DFT results

At the DFT (r2SCAN) level, an O vacancy holding one H (charge -1; with two electrons trapped on metals) in amorphous In-Ga oxide (In:Ga = 3:1) (remark: not checked against measurements; a learned potential made the glass; without the cell's charged background, about 0.2 eV higher per unit of positive charge; with the core hole its sign may differ; most sites may ionize in a larger cell; some sites aren't minima in HSE06; some sites include a lasting rearrangement of the glass; most sites are probably less stable than at charge +1) shows an initial-state O 1s core-electron binding energy shift (ΔCEBE) from the same atoms in the defect-free host, averaged over O within 4 Å of the defect, mean of 18 sites sampled of -0.06 eV, a defect-induced change in the average initial-state 1s binding energy of the same oxygen atoms within 4 Å of the defect (minimum across 18 sites) of -0.28 eV and an O 1s core-level shift ΔEB in the initial-state approximation, averaged over all O within 4 Å of the defect and referenced to those atoms without the defect (highest value among 18 sites) of 0.26 eV.
At the DFT (r2SCAN) level, an O atom (bonded to 3 In; 2.81 Å from the defect) at an O vacancy holding two H (charge 0; as two H on metals; the missing O was bonded to 2 In and 1 Ga; nearest metals In at 1.8 Å, Ga at 2.0 Å, In at 2.9 Å, Zn at 3.1 Å and In at 3.3 Å) in a-InGaZnO (In:Ga:Zn = 3:1:1) (remark: not checked against measurements; a learned potential made the glass; includes a lasting rearrangement of the glass; with the core hole its sign may differ) shows an initial-state O 1s core-level binding energy shift relative to the O average in the defect-free film of -0.22 eV and an O 1s BE shift (initial state only, same atom, defective minus pristine) of -0.04 eV.
At the DFT (r2SCAN) level, an O atom (bonded to 1 Ga and 3 Zn; 3.22 Å from the defect) at interstitial H (charge -1; as a hydroxyl; nearest metals Ga at 2.5 Å, Zn at 2.5 Å, Zn at 2.6 Å, Ga at 2.7 Å and In at 2.9 Å) in a-InGaZnO (In:Ga:Zn = 1:3:2) (remark: not checked against measurements; a learned potential made the glass; metals trap two of the electrons, and in HSE06 such forms are almost never as stable as charge +1; includes a lasting rearrangement of the glass; without the cell's charged background, about 0.2 eV higher per unit of positive charge; with the core hole its sign may differ) shows an initial-state O 1s core-level binding energy shift relative to the O average in the defect-free film of 0.00 eV and an O 1s BE shift (initial state only, same atom, defective minus pristine) of -0.01 eV.
According to DFT (r2SCAN), an O atom (bonded to 1 In and 2 Ga; 3.23 Å from the defect) (the lower in shift of 2 such) at an O vacancy (charge 0; the missing O was bonded to 3 Ga; nearest metals Ga at 1.5 Å, Ga at 1.6 Å, Ga at 2.6 Å, In at 3.1 Å and Ga at 3.4 Å) in amorphous In-Ga oxide (In:Ga = 1:2) (remark: not checked against measurements; a learned potential made the glass; with the core hole its sign may differ) has an initial-state O 1s core-level binding energy shift relative to the O average in the defect-free film of -0.24 eV and an O 1s BE shift (initial state only, same atom, defective minus pristine) of -0.29 eV.
According to DFT (r2SCAN), an O atom (bonded to 2 Ga and 1 Zn; 3.12 Å from the defect) at an O vacancy with one H 2.2 Å away (charge -1; as H on metal; the missing O was bonded to 1 Ga and 3 Zn; the metals nearest to the vacant site are Ga at 1.5 Å, Zn at 1.7 Å, Zn at 1.8 Å, Zn at 2.0 Å and Ga at 3.3 Å) in non-crystalline Ga-Zn oxide of metal composition Ga:Zn = 1:1 (remark: not checked against measurements; a learned potential made the glass; metals trap two of the electrons; without the cell's charged background, about 0.2 eV higher per unit of positive charge; with the core hole its sign may differ) has an initial-state O 1s core-level binding energy shift relative to the O average in the defect-free film of -0.04 eV and an O 1s BE shift (initial state only, same atom, defective minus pristine) of -0.06 eV.
At the DFT (r2SCAN) level, an O atom (neighbours Ga at 1.91 Å (which has 3 O), Zn at 1.97 Å (4 O), In at 2.20 Å (6 O), Zn at 2.24 Å (5 O); 2.88 Å from the defect) at an O vacancy holding one H (charge -1; as H on metal; the missing O was bonded to 1 In, 1 Ga and 1 Zn; nearest metals Zn at 1.7 Å, In at 1.9 Å, Ga at 2.3 Å, Ga at 2.6 Å and Ga at 3.1 Å) in amorphous InGaZnO4 (remark: not checked against measurements; a learned potential made the glass; it may ionize in a larger cell; metals trap two of the electrons, and in HSE06 such forms are almost never as stable as charge +1; without the cell's charged background, about 0.2 eV higher per unit of positive charge; with the core hole its sign may differ) shows an initial-state O 1s core-level binding energy shift relative to the O average in the defect-free film of 0.01 eV and an O 1s BE shift (initial state only, same atom, defective minus pristine) of 0.52 eV.
At the DFT (r2SCAN) level, an O atom (bonded to 1 Ga and 3 Zn; 3.11 Å from the defect) at an O vacancy (charge +2; the missing O was bonded to 1 Ga and 3 Zn; nearest metals Zn at 2.3 Å, Zn at 2.4 Å, Zn at 2.5 Å, Ga at 3.1 Å and Zn at 3.4 Å) in amorphous Ga-Zn oxide (Ga:Zn = 1:5) (remark: not checked against measurements; a learned potential made the glass; includes a lasting rearrangement of the glass; without the cell's charged background, about 0.2 eV higher per unit of positive charge; with the core hole its sign may differ) shows an initial-state O 1s core-level binding energy shift relative to the O average in the defect-free film of 0.43 eV and an O 1s BE shift (initial state only, same atom, defective minus pristine) of -0.21 eV.
According to DFT (r2SCAN), an O atom (bonded to 2 Ga and 1 Zn; 3.84 Å from the defect) at interstitial H (charge +1; as a hydroxyl; nearest metals Ga at 2.4 Å, Zn at 2.6 Å, Ga at 2.6 Å, Zn at 3.1 Å and Ga at 3.1 Å) in amorphous Ga-Zn oxide (Ga:Zn = 5:1) (remark: not checked against measurements; a learned potential made the glass; includes a lasting rearrangement of the glass; without the cell's charged background, about 0.2 eV higher per unit of positive charge; with the core hole its sign may differ) has an initial-state O 1s core-level binding energy shift relative to the O average in the defect-free film of -0.23 eV and an O 1s BE shift (initial state only, same atom, defective minus pristine) of 0.04 eV.
According to DFT (r2SCAN), an O atom (bonded to 1 In, 1 Ga and 1 Zn; 2.52 Å from the defect) at an O vacancy (charge +2; the missing O was bonded to 2 In and 1 Ga; nearest metals In at 2.3 Å, Ga at 2.7 Å, In at 2.8 Å, Ga at 3.1 Å and Ga at 3.3 Å) in amorphous In-Ga-Zn oxide (In:Ga:Zn = 1:4:1) (remark: not checked against measurements; a learned potential made the glass; without the cell's charged background, about 0.2 eV higher per unit of positive charge; with the core hole its sign may differ) has an initial-state O 1s core-level binding energy shift relative to the O average in the defect-free film of -0.29 eV and an O 1s BE shift (initial state only, same atom, defective minus pristine) of 0.14 eV.
At the DFT (r2SCAN) level, an O atom (bonded to 1 Ga and 3 Zn; 3.98 Å from the defect) at an O vacancy holding one H (charge +1; as H on metal; the missing O was bonded to 1 In, 1 Ga and 1 Zn; nearest metals Zn at 1.9 Å, In at 2.2 Å, In at 3.0 Å, Zn at 3.1 Å and Zn at 3.1 Å) in a-InGaZnO (In:Ga:Zn = 2:1:3) (remark: not checked against measurements; a learned potential made the glass; includes a lasting rearrangement of the glass; without the cell's charged background, about 0.2 eV higher per unit of positive charge; with the core hole its sign may differ) shows an initial-state O 1s core-level binding energy shift relative to the O average in the defect-free film of -0.50 eV and an O 1s BE shift (initial state only, same atom, defective minus pristine) of -0.19 eV.
According to DFT (r2SCAN), an O atom (bonded to 1 In and 2 Ga; 2.96 Å from the defect) at interstitial H (charge -1; as H on metal; nearest metals Ga at 1.5 Å, Ga at 2.3 Å, Ga at 2.9 Å, Ga at 3.3 Å and In at 3.4 Å) in amorphous In-Ga oxide (In:Ga = 1:5) (remark: not checked against measurements; a learned potential made the glass; usually not the lowest form at this charge; without the cell's charged background, about 0.2 eV higher per unit of positive charge; with the core hole its sign may differ) has an initial-state O 1s core-level binding energy shift relative to the O average in the defect-free film of -0.33 eV and an O 1s BE shift (initial state only, same atom, defective minus pristine) of 0.00 eV.
According to DFT (r2SCAN), an O atom (bonded to 1 Ga and 3 Zn; 3.99 Å from the defect) at interstitial H (charge +1; as a hydroxyl; nearest metals Zn at 2.4 Å, Ga at 2.4 Å, Zn at 2.5 Å, Zn at 2.7 Å and Ga at 2.9 Å) in non-crystalline Ga-Zn oxide of metal composition Ga:Zn = 1:2 (remark: not checked against measurements; a learned potential made the glass; without the cell's charged background, about 0.2 eV higher per unit of positive charge; with the core hole its sign may differ) has an initial-state O 1s core-level binding energy shift relative to the O average in the defect-free film of 0.28 eV and an O 1s BE shift (initial state only, same atom, defective minus pristine) of 0.03 eV.
According to DFT (r2SCAN), an O atom (bonded to 2 In and 1 Ga; 2.97 Å from the defect) (the lower in shift of 2 such) at an O vacancy (charge +2; the missing O was bonded to 1 In and 2 Ga; nearest metals Ga at 1.7 Å, Ga at 1.8 Å, In at 2.1 Å, Ga at 2.9 Å and Ga at 3.2 Å) in non-crystalline In-Ga oxide of metal composition In:Ga = 1:1 (remark: not checked against measurements; a learned potential made the glass; includes a lasting rearrangement of the glass; without the cell's charged background, about 0.2 eV higher per unit of positive charge; with the core hole its sign may differ) has an initial-state O 1s core-level binding energy shift relative to the O average in the defect-free film of -0.39 eV and an O 1s BE shift (initial state only, same atom, defective minus pristine) of 0.05 eV.
At the DFT (r2SCAN) level, an O atom (bonded to 4 Zn; 3.94 Å from the defect) at interstitial H (charge +1; as a hydroxyl; nearest metals Zn at 2.4 Å, In at 2.6 Å, In at 2.7 Å, Zn at 2.9 Å and Zn at 3.0 Å) in amorphous In-Ga-Zn oxide (In:Ga:Zn = 1:1:2) (remark: not checked against measurements; a learned potential made the glass; without the cell's charged background, about 0.2 eV higher per unit of positive charge; with the core hole its sign may differ) shows an initial-state O 1s core-level binding energy shift relative to the O average in the defect-free film of -0.52 eV and an O 1s BE shift (initial state only, same atom, defective minus pristine) of 0.06 eV.
At the DFT (r2SCAN) level, an O atom (of a hydroxyl; neighbours Ga at 1.98 Å (which has 5 O), In at 2.11 Å (6 O), In at 2.22 Å (6 O); H at 1.004 and 2.26 Å; 1.0 Å from the defect) at two interstitial H from a split H2 (charge 0; as one H on metal and a hydroxyl; the metals nearest to either H are In at 1.7 Å, Ga at 2.5 Å, In at 2.7 Å, In at 2.8 Å and In at 3.0 Å) in non-crystalline In-Ga oxide of metal composition In:Ga = 2:1 (remark: not checked against measurements; a learned potential made the glass; with the core hole its sign may differ) shows an initial-state O 1s core-level binding energy shift relative to the O average in the defect-free film of 1.28 eV and an O 1s BE shift (initial state only, same atom, defective minus pristine) of 1.41 eV.
According to DFT (r2SCAN), an O atom (bonded to 1 In, 1 Ga and 1 Zn; to 2 In, 1 Ga and 1 Zn without the defect; 3.54 Å from the defect) at an O vacancy with one H 2.8 Å away (charge -1; as H on metal; the missing O was bonded to 3 In; the metals nearest to the vacant site are In at 1.9 Å, In at 2.0 Å, In at 2.5 Å, In at 3.1 Å and In at 3.2 Å) in a-InGaZnO (In:Ga:Zn = 4:2:3) (remark: not checked against measurements; a learned potential made the glass; metals trap two of the electrons, and in HSE06 such forms are almost never as stable as charge +1; without the cell's charged background, about 0.2 eV higher per unit of positive charge; with the core hole its sign may differ) has an initial-state O 1s core-level binding energy shift relative to the O average in the defect-free film of -0.40 eV and an O 1s BE shift (initial state only, same atom, defective minus pristine) of -0.34 eV.